{"formula": "Co3 Cu4", "sg": "R3m, rhombohedral", "case": "(11-20) facet, film thickness 5.0 Å", "xc": "DFT (r2SCAN)", "mean nearest-neighbour (NN) spacing [Å]": 2.392, "film thickness t from the outermost nuclear positions [Å]": 3.649, "shortest nearest-neighbor distance [Å]": 2.326}
{"formula": "C1 Hf1 N2 Zr2", "sg": "I4/mmm, tetragonal", "case": "(001) facet, film thickness 13.8 Å", "xc": "DFT (LDA)", "remark": "doubtful: it includes the strain energy of another functional's geometry", "specific surface energy [J m⁻²]": 1.60}
{"formula": "MgLaNi2P2", "sg": "P-3m1", "case": "(11-20) surface, 4.0 Å film", "xc": "DFT (r2SCAN)", "specific surface energy [J m⁻²]": 1.13}
{"formula": "2H-MoTe2", "sg": "P63/mmc", "case": "V substituting for Mo, 1 in 8", "xc": "rVV10", "remark": "doubtful: the moment doesn't fit the electron count, so bands are partly filled on this k-mesh", "cell spin magnetic moment [Bohr magnetons]": 0.690, "maximum local spin moment [Bohr magnetons]": 0.363}
{"formula": "CdZn4SSe4", "sg": "I-4m2", "xc": "PET-MAD-S 1.6 (machine-learned potential)", "bulk elastic modulus [GPa]": 60}
{"formula": "Ge3 La1", "sg": "R-3m, rhombohedral", "case": "neutral La vacancy (site 2 of 2), 48-atom host supercell, Ge-rich regime", "xc": "DFT (PBEsol)", "formation enthalpy [eV]": 0.95}
{"formula": "Co1 Mo1 Ti1 V1", "sg": "F-43m, cubic", "xc": "MACE-MPA-0 (machine-learned potential)", "minimum optical phonon frequency ω_min at the Γ point (imaginary modes negative) [cm-1]": 159.6}
{"formula": "Ag1 Mg6 Pt2", "sg": "P-3m1, trigonal", "xc": "hybrid DFT (HSE06)", "remark": "doubtful: it includes the strain energy of another functional's geometry", "heat of formation [eV atom⁻¹]": -0.53}
{"formula": "6H-SiC", "sg": "P6_3mc, hexagonal", "case": "F-on-C substitution (site 1 of 3), 1/24 substitution", "xc": "hybrid DFT (HSE06)", "theoretical HOMO-LUMO gap [eV]": 0.000}
{"formula": "Fe2 Ti3 Zn1", "sg": "P4/mmm, tetragonal", "xc": "DFT (PBEsol)", "average DOS within approximately ±0.4 eV of the Fermi level [states/eV per atom]": 0.656}
{"formula": "As3 S4 Sc8 Se1", "sg": "R-3m, rhombohedral", "case": "I-on-S substitution (site 1 of 2), 1/8 substitution", "xc": "r2SCAN+SOC", "energy of substitution [eV]": 3.58}
{"formula": "Au2 Bi1 Rb4 Sb1", "sg": "Amm2, orthorhombic", "case": "Mn-on-Au substitution, 1/8 substitution", "xc": "RS-DDH", "remark": "doubtful", "theoretical width of the largest electronic gap close to EF [eV]": 0.701}
{"formula": "Mg6ZrS8", "sg": "I4/mmm", "case": "Sb substituting for S (6-fold site), 1 in 16", "xc": "hybrid DFT (HSE06)", "theoretical width of the largest electronic gap close to EF [eV]": 1.322, "theoretical HOMO-LUMO gap [eV]": 0.000, "maximum local spin moment [Bohr magnetons]": 0.456}
{"formula": "Ta5Al3", "sg": "Fmmm", "case": "neutral B interstitial, 32-atom cell, Al-rich", "xc": "rev-vdW-DF2", "remark": "doubtful: it includes the strain energy of another functional's geometry", "formation enthalpy [eV]": 0.23}
{"formula": "ordered W0.5Mo0.5C", "sg": "Imm2, orthorhombic", "case": "Si-on-C substitution (next to 4 Mo and 2 W), 1/16 substitution", "xc": "DFT (PBEsol)", "energy of substitution [eV]": 2.85}
{"formula": "Ca2 Ru1 Zn6", "sg": "P-3m1, trigonal", "xc": "HISS", "average DOS within approximately ±0.2 eV of the Fermi level [states/eV per atom]": 0.330}
{"formula": "Ag5 Pt3", "sg": "P4/mmm, tetragonal", "case": "Mg-on-Ag substitution (site 2 of 3), 1/20 substitution", "xc": "mBEEF", "average DOS within approximately ±0.4 eV of the Fermi level [states/eV per atom]": 0.697}
{"formula": "Au2 Ru1 Y3", "sg": "P4/mmm, tetragonal", "xc": "DFT (PBEsol)", "bulk elastic modulus [GPa]": 106}
{"formula": "Pt1 Sc6 Te2", "sg": "P-62m, hexagonal", "xc": "DFT (PBEsol)", "volume [Å3/atom]": 21.5}
{"formula": "Cu3AsS4", "sg": "P-43m", "case": "Li substituting for Cu, 1 in 12", "xc": "DFT (PBEsol)", "average DOS within approximately ±0.4 eV of the Fermi level [states/eV per atom]": 0.369}
{"formula": "Fe1 O1 Pd1 Te1", "sg": "P4/nmm, tetragonal", "xc": "DFT (PBEsol)", "lattice parameter a [Å]": 3.871, "cell parameter along the c axis [Å]": 8.282, "crystallographic density Dx [g/cc]": 8.184, "mean nearest-neighbour (NN) spacing [Å]": 2.332, "shortest nearest-neighbor distance [Å]": 1.937}
{"formula": "Al1 Cr2 Fe1", "sg": "F-43m, cubic", "case": "(110) facet, film thickness 6.0 Å", "xc": "optB86b-vdW", "remark": "doubtful", "theoretical band gap [eV]": 0.00}
{"formula": "Mg3Y2Cu", "sg": "R-3m", "case": "neutral Y vacancy, 24-atom cell", "xc": "DFT (PBEsol)", "average DOS within approximately ±0.4 eV of the Fermi level [states/eV per atom]": 0.918}
{"formula": "Ta3B4", "sg": "Immm", "case": "Al substituting for B (9-fold site), 1 in 20", "xc": "DFT (r2SCAN)", "lattice parameter a [Å]": 3.177, "unit-cell edge length b [Å]": 3.307, "cell parameter along the c axis [Å]": 14.11, "mean distance between the dopant and its 2 nearest neighbours [Å]": 2.046, "ΔV_atom/V_atom [%]": 2.751}